HSE06 run on Si, tantalum at an interstitial site, charge +1, spin 1, about C3v symmetry, nucleus: Si with 4 Si at 2.35 to 2.36 Å, 4.52 Å from the atom with the most spin, mean of 3 alike (remark: the ground state is unsure; sensitive to the k-mesh; the isotropic part lacks core polarization) finished: isotropic hyperfine interaction with the ²⁹Si nucleus = 4.72 MHz, A_dip(²⁹Si) (A∥ = A_iso + 2A_dip) = 0.30 MHz